{"compound": "single hydrogen atom at an oxygen vacancy site in amorphous In-Sn-Zn oxide, cation ratio In:Sn:Zn = 4:1:1", "system": "11 electron-trapping sites sampled, Fermi level at the CBM", "method": "HISS", "remark": "a learned potential made the glass; not checked against measurements", "share of sites whose stable charge is +1 [%]": 100}
{"compound": "single H substituting for one O in amorphous In–Sn oxide of composition In:Sn = 5:1", "system": "7 electron-trapping sites sampled, Fermi level at the CBM", "method": "DFT-HSE06", "remark": "a learned potential made the glass; not checked against measurements", "share of sites whose stable charge is +1 [%]": 100}